{"compound": "WCu4Al3", "system": "film with its surfaces parallel to the (110) planes, thickness: approx. 8 Å", "method": "rev-vdW-DF2", "work function Φ [eV]": 4.59}
{"compound": "trigonal Eu2O2S(11-20) surface", "space_group": "P-3m1", "system": "5.8 Å thick layer", "method": "DFT (PBEsol)", "E_surf [J/m²]": 1.06}